DFT results

- ordered Sn0.25Si0.25Ge0.5 [R3m], biaxially strained by -3% in the (0001) plane, cell otherwise fixed: DFT (PBE) density of states N(E) averaged over approximately EF ± 0.2 eV 0.085 states/eV per atom, E_strain 21.98 meV/atom, average in-plane normal stress (+ tensile, − compressive) -4.712 GPa